Computed values

Q: What does r2SCAN give for the (21-1) surface of Ti5N2 (C2/c, no. 15)?
A: The surface energy is 2.4 J/m².

Task: estimate the r2SCAN result for the (211) surface of MoRuGe (F-43m).
Answer: surface energy 2.3 J/m²

Q: What does r2SCAN give for the (102) surface of Pt5SiSb (P4/mmm, no. 123)?
A: The surface energy is 1.1 J/m².

Task: estimate the r2SCAN result for the (321) surface of Mg3Pt3Ge4 (Im-3m, no. 229).
Answer: surface energy 1.1 J/m²

Task: estimate the r2SCAN result for the (001) surface of ordered CdTe0.5S0.5 (P-4m2, no. 115).
Answer: surface energy 0.4 J/m²

Task: estimate the r2SCAN result for the (105) surface of CoCu6Ga3 (P4/mmm, no. 123).
Answer: surface energy 1.4 J/m²

Task: estimate the r2SCAN+rVV10 result for the (001) surface of Pt3Hf3Re8Se12S16 (P-1, no. 2).
Answer: surface energy 0.1 J/m²

Task: estimate the r2SCAN result for the (11-1) surface of Ta6O (C2/c, no. 15).
Answer: surface energy 2.2 J/m²

Task: estimate the r2SCAN result for the (20-21) surface of Na3BaCa3 (P-6m2, no. 187).
Answer: surface energy 0.4 J/m²

Task: estimate the r2SCAN result for the (001) surface of PtZn4 (Cm, no. 8).
Answer: surface energy 1.2 J/m²

Q: What does r2SCAN+rVV10 give for the (2-1-13) surface of TiSnCl6 (R3)?
A: The surface energy is 0.2 J/m².

Task: estimate the r2SCAN+rVV10 result for the (02-21) surface of (As2)(S6)2(As4O6)2 (R-3m, no. 166) (remark: perhaps lowered by a distortion).
Answer: surface energy 0.1 J/m²